Crystal; Symmetry; Method; Result
TiW2B4; Immm; DFT (r2SCAN); "calculated density 11.42 g/cm³; energy relative to competing phases 7 meV per atom; cohesion energy 7.16 eV atom⁻¹; electronic DOS g(EF) 0.30 per eV per atom"
RbNa3O2; R-3m; r2SCAN+rVV10; "calculated density 3.04 g/cm³; energy relative to competing phases 33 meV per atom; cohesion energy 2.95 eV atom⁻¹"
Sr12GeAs3N4; P21/m; DFT (r2SCAN); "calculated density 4.39 g/cm³; energy relative to competing phases 17 meV per atom; cohesion energy 3.64 eV atom⁻¹; electronic DOS g(EF) 0.28 per eV per atom"
PrEr3S6; P2_1/m; DFT (r2SCAN); "calculated density 5.96 g/cm³; energy relative to competing phases -12 meV per atom"
In14Ge6TeS28; P-1; DFT (r2SCAN); "calculated density 4.43 g/cm³; energy relative to competing phases 100 meV per atom; cohesion energy 3.43 eV atom⁻¹"
NaLi4Mg4Zn5BeAl5Te20; I-4; DFT (r2SCAN); "calculated density 4.33 g/cm³; energy relative to competing phases 24 meV per atom; cohesion energy 3.00 eV atom⁻¹"
Na2AgAs; Cmcm; r2SCAN+rVV10; "calculated density 4.26 g/cm³; energy relative to competing phases -50 meV per atom; cohesion energy 2.57 eV atom⁻¹"
TaNb8C3P5SBr; R3m; r2SCAN+D4; "calculated density 7.05 g/cm³; energy relative to competing phases 44 meV per atom; electronic DOS g(EF) 0.34 per eV per atom"
Y4AlTe3; P2/c; DFT (PBEsol); "calculated density 5.70 g/cm³; energy relative to competing phases 48 meV per atom; electronic DOS g(EF) 0.35 per eV per atom"
LaRu3B2; P6/mmm; DFT (r2SCAN); "calculated density 9.46 g/cm³; energy relative to competing phases 50 meV per atom; cohesion energy 6.31 eV atom⁻¹; electronic DOS g(EF) 0.62 per eV per atom"
NbVO2F6; Amm2; r2SCAN+rVV10; "calculated density 3.90 g/cm³; cohesion energy 5.33 eV atom⁻¹"
Rb3Ta3W13S32; P-6; r2SCAN+rVV10; "calculated density 5.71 g/cm³; energy relative to competing phases 8 meV per atom; cohesion energy 5.66 eV atom⁻¹"